First-principles data

Compound & Symmetry & System & Theory & Remark & Result \\
\hline
the aqueous equilibrium [La(C2H3O2)(H2O)8]²⁺ ⇌ [La(C2H3O2)(OH)(H2O)7]⁺ + H⁺ & - & ligand, in any protonation state: acetate & r2SCAN-D4/SMD//B3LYP-D4 with no outer waters and a literature proton hydration energy & the same calculation in ωB97M-V/SMD missed its lab check; the method's mean absolute error on like measurements is 4.0 log units & pKa at 25 °C 12.0 \\
a Si dangling bond (backed by two Si and one O) near the interface of HfO2 on Si(001) & - & 0.6 Å into the Si from interface 2, the lower (001) face of Si against HfO2, total charge 0, reaction: Si• + H2O → Si-OH + H & HISS & one path at one site in one model; the released atom ends up bonded, not free; an end point may not be fully relaxed; more than one step, with one saddle converged; the path dips below its start; not checked against measurements & forward barrier 1.10 eV \\
substitutional palladium on an tungsten site in a-W$_{36}$Si$_{14}$N$_{50}$ & - & sample mean, one value per site & RPBE on r2SCAN geometries & not checked against measurements; a learned potential made the glass; only 2 sites gave a value; sites were chosen for an easy hop of the host's atom & barrier to hop into a neighbouring W vacancy 0.87 eV \\
O-site F dopant in a-InGaZnO$_{4}$ & - & O site originally coordinated by Ga (1.89 Å), Zn (1.95 Å) and In (2.12 Å) & r2SCAN meta-GGA & a learned potential made the glass; not checked against measurements; one site in one model & Fermi level, counted upwards from the conduction band minimum, at which the ion takes two electrons and parts into a neutral O vacancy and a distant ion (charge +1) 0.96 eV \\
HF$_{2}$⁻ attack, with NH$_{4}$⁺, on the Si-Si bond of SiH$_{2}$-Si in water, at an edge site of a ten-atom Si cluster capped with H that models a Si(100) surface & - & associative reaction path, 1 M etchant as a preformed complex, 3 added explicit waters & PBE0-D3(BJ)/SMD//B3LYP-D4 & this method missed its lab check; no saddle was found, so a constrained structure stands in for it & Gibbs energy of the second transition state relative to the separated reactants (Si-Si breaks, 25 °C) 113.4 kJ/mol \\
CF$_{2}$ on unpassivated Si(111) (2×2) with adatoms and rest atoms & - & adsorbed without dissociation, 0.65/nm² & r2SCAN+rVV10 & the gap nearly closes, so it's sensitive to the cell and method; at best metastable, as a reacted form is lower in r2SCAN+rVV10 & deformation energy of the surface 0.44 eV; deformation energy of the adsorbate 0.10 eV; interaction energy of the deformed adsorbate and surface -2.48 eV; nonlocal dispersion term of the adsorption energy -0.13 eV; zero-point energy change on adsorption 0.06 eV; highest harmonic wavenumber of the adsorbate 1218 cm-1 \\
reaction RhCp(CO)2* + O* → Rh(CO)2* + cyclo[CH(O)CHCHCHCH]* on Rh(211) precovered with 7.9 O per nm² & - & simulation cell of 1.78 nm² in the surface plane & optB88-vdW//rev-vdW-DF2 & the same calculation in rev-vdW-DF2 missed its lab check on clean surfaces' barriers; the layer rearranges into a higher form than its reference, and a lower one may exist; an adsorbate's ring lies on the surface, and has nearly left its metal & activation barrier from the separately adsorbed reactants 1.31 eV \\
gallium zinc oxide (amorphous, 2 Ga per 1 Zn) & - & O atom (bonded to 2 Ga and 1 Zn at 1.83 to 2.03 Å), quenched, defect-free, sample ID 4 & r2SCAN with semicore states & such values missed their lab check; a learned potential made the glass; the sign means little, as η is near 1 & quadrupole coupling C_Q of ¹⁷O 3.88 MHz \\
reaction Mo((CH3)3CN)2(N(CH3)2)2* → Mo((CH3)3CN)2(N(CH3)2)* + N(CH3)2* on Si-terminated tetragonal MoSi2(112) precovered with 4.8 Cl per nm² & - & simulation cell of 1.65 nm² in the surface plane & harmonic transition-state theory on rev-vdW-DF2 & this method missed its lab check on clean surfaces' barriers; the surface itself rearranges; the layer rearranges into a higher form than its reference, and a lower one may exist; may be too fast, as any rise to the separated fragments isn't counted & log10 of the forward rate constant in s⁻¹ (200 °C) 0.6; log10 of the forward rate constant in s⁻¹ (300 °C) 2.7; log10 of the forward rate constant in s⁻¹ (400 °C) 4.1 \\
corundum (aluminium oxide) & - & point defect Zn$_\text{Al}$, μ$_{tot}$(q = 0) = 1 μB, μ$_{tot}$(q = -1) = 0 μB & DD-r2SCAN & - & mass-weighted displacement ΔQ between the charge states (0/-1) 1.67 amu^½ Å; largest displacement of an atom between the charge states (0/-1) 0.16 Å \\
trimolybdenum silicide & Pm$\bar{3}$n, #223 & Sb diffusion via vacancies, substituting for Mo, as a complex with a vacant Mo site & RPBE on r2SCAN geometries & not checked against measurements; an upper bound; activation energies built on it missed their lab check & migration barrier (in all three dimensions) 2.80 eV; top of the highest hop in which the guest moves (above the lowest guest-vacancy pair) 2.63 eV \\
TiO$_{2}$ (α-PbO$_{2}$ prototype, 16 f.u.) with 2 In-for-Ti and 1 Mo-for-Ti substitutions & - & lowest in energy of the arrangements tried, cell shape and volume relaxed, space group P1 & r2SCAN+rVV10 & not checked against measurements; the α-PbO2-type cell's phonons weren't tested & shortest lattice constant 4.580 Å; middle lattice constant 4.949 Å; longest lattice constant 5.571 Å; volume per formula unit 31.57 Å³; largest displacement from an ideal site 0.27 Å \\